Simulation summary

| Compound | Space group | Case | Theory | Remark | Result |
|---|---|---|---|---|---|
| Pd_Si defect in the topmost plane of the Si-terminated (10-12) surface of NbSi2 | - | - | rev-vdW-DF2 | this method missed its lab check on pure metals; metastable, as the impurity lies lower away from the site | energy to replace one silicon atom with palladium using the elemental solids as reservoirs 0.99 eV; impurity segregation energy, E(this site) − E(same site type 4.1 Å deep) -0.40 eV |
| c-indium oxide | - | point defect Na_In, 1 × 10²⁰ cm⁻³ defects in the -2 charge state on C2 indium sites, excluding phonon scattering by free carriers | PBEsol (partly with r2SCAN force constants) + T-matrix and Boltzmann transport | the same calculation in r2SCAN missed its lab check on dopants that give free carriers; the defect's scattering is probably a little low; the change in the bonds probably reaches beyond the atoms calculated | lattice thermal conductivity κ_L at 200 K 18.9 W/mK; lattice thermal conductivity κ_L at 400 K 8.60 W/mK; lattice thermal conductivity κ_L at 600 K 5.82 W/mK |
| hydroxylated α-Al2O3(0001) surface with 5.1 nm⁻² terminal and 5.1 nm⁻² bridging OH | - | reaction O-H* + GaMe3 → O-GaMe2* + CH4 (first ligand exchange), slab area 1.37 nm² per cell | RPBE//r2SCAN+rVV10 | not checked against measurements | pre-reaction adsorption energy (negative = energetically favorable) 0.20 eV; reaction energy with reactants and products at infinite separation -1.09 eV; reaction energy ΔE at the best site sampled, with reactants and products at infinite separation -1.44 eV; relative energy of the adsorbed product state before desorption (separated reactants = 0) -1.10 eV |
| surface reaction SiBr2I(a) → SiBr2(a) + I(a) on the Si termination of HfSi(210) (unit cell axes b < c < a) | - | - | rev-vdW-DF2 | not checked against measurements | energy change of the surface reaction, each species adsorbed on its own -0.33 eV |
| vapor-phase conversion of [Ni(tmeda)Cl2] and SiH(CH3)3 into [NiH(tmeda)Cl] and SiCl(CH3)3 via exchange of ligands | - | tmeda: tetramethylethylenediamine | transition-state theory with Eckart tunneling on ωB97M-V//ωB97X-D3(BJ) | not checked against measurements | log10 per-collision reaction probability (HPL, 100 °C) -18.3; log10 per-collision reaction probability (HPL, 200 °C) -15.9; log10 per-collision reaction probability (HPL, 300 °C) -14.3; log10 per-collision reaction probability (HPL, 400 °C) -13.1 |
| quartz (silica) | P3221, no. 154 | Ge_Si–Na_i, net magnetization 1 μB (q = 0), 0 μB (q = -1), metastable geometry for q = 0 | HISS | it has rearranged away from the named sites; one charge is never the lowest (negative U); such values missed their lab check | energy released on relaxing charge state 0 from the equilibrium geometry of charge state -1 to its own 1.43 eV; Huang–Rhys factor S for relaxation in charge state 0 from the geometry of charge state -1 38; effective phonon energy at charge 0, 0/-1 configuration coordinate 31 meV; energy released on relaxing charge state -1 from the equilibrium geometry of charge state 0 to its own 1.52 eV; Huang–Rhys factor S for relaxation in charge state -1 from the geometry of charge state 0 40; effective phonon energy at charge -1, 0/-1 configuration coordinate 32 meV |
| the reaction SiH3Cl* → SiH3* + Cl* on Co/Si-terminated CoSi(100) precovered with 2.6 acac per nm² | - | 1.56 nm² cell, acac: acetylacetonate | rev-vdW-DF2 | this method missed its lab check on clean surfaces' barriers; the barrier may be too high, as the path starts above the reactants' lowest state; the clean surface's cell may differ in width | transition-state energy relative to that on the clean surface, both referenced to the gas phase 1.35 eV |
| the gas-phase ligand exchange TaH(CH3)2Cl2 + AlH3 → TaH2(CH3)Cl2 + AlH2(CH3) | - | - | r2SCAN-D4//ωB97X-D3(BJ) | not checked against measurements | ΔH_r(T = 298 K) 4.8 kJ/mol |
| amorphous gallium zinc oxide with an atomic Ga:Zn ratio of 2:1 | - | O atom (bonded to 2 Ga and 2 Zn; 2.44 Å from the defect) at interstitial H (charge -1; as H on metal; nearest metals Ga at 1.7 Å, Zn at 1.8 Å, Ga at 2.2 Å, Zn at 3.0 Å and Ga at 3.1 Å) | LAK on r2SCAN geometries | such values missed their lab check; a learned potential made the glass; usually not the lowest form at this charge | ¹⁷O NMR quadrupolar coupling parameter C_Q -3.30 MHz |
| TiSi2O6 in non-crystalline form | - | one N2 molecule, most favorable site in one cell, center to nearest glass atom 3.12 Å before insertion, shortest contact after insertion 2.60 Å for N–Ti, no thermal motion | r2SCAN+rVV10 | a learned potential made the glass; bonds of the glass change | highest harmonic eigenfrequency of the guest with the glass immobilised 2500 1/cm; guest harm. vib. freq. (2nd highest, glass fixed) 210 1/cm; harmonic vibrational frequency of the guest's 3rd highest mode with the glass atoms frozen 180 1/cm; 4th highest harmonic frequency from the guest-only partial Hessian 120 1/cm; 5th highest harmonic frequency from the guest-only partial Hessian 90 1/cm; 6th highest harmonic frequency from the guest-only partial Hessian 50 1/cm |
| fragmentation of the Si(CH3)3(OC(CH3)(CHC(CH3)(O))) adsorbate into surface-bound Si(CH3)2(OC(CH3)(CHC(CH3)(O))) and CH3 species on the nickel (111) surface | - | - | rev-vdW-DF2 | not checked against measurements | energy change of the surface reaction, each species adsorbed on its own -0.33 eV |
| overall reaction TiI4 (g) + 2SiHCl3 (g) + 4H2 (g) → TiSi2 (s) + 6HCl (g) + 4HI (g) | - | - | optB88-vdW//rev-vdW-DF2 | this method missed its lab check, putting depositions too far uphill | ΔE_rxn (electronic) 8.04 eV; Δ_rG at 200 °C, p_i = 1 bar for every gas 5.90 eV; Δ_rG at 300 °C, p_i = 1 bar for every gas 5.49 eV; Δ_rG at 400 °C, p_i = 1 bar for every gas 5.07 eV |